DFT results

Compound  Symmetry  Functional  Mean atomic volume [Å³/atom]
Ge1 Sc2 Se4  No. 160  LDA  22.4
Nb1 Ru3 Ti2  No. 123  OFR2  14.7
Cu1 Ta2  No. 69  HSE06  16.1
KAgH3  I4/mmm  r2SCAN  13.5